Simulation summary

r2SCAN+rVV10 run on Cs2CrPS5 [P21/m] finished: mean atomic volume = 29.8 Å^3/atom